Calculated properties

According to r²SCAN, rubidium lanthanum indium bromide (RbLaIn₂Br₆) (space group R3) has a formation energy of -1.70 eV per atom.
According to PBEsol, InGa2As3 (space group C2/m) has a formation energy of -0.13 eV per atom.
According to AM05, Mg₂CrSO₈ (space group Amm2) has a formation energy of -2.04 eV per atom.
According to HSE06, AgBr3 (space group R-3m) has a formation energy of -0.29 eV per atom.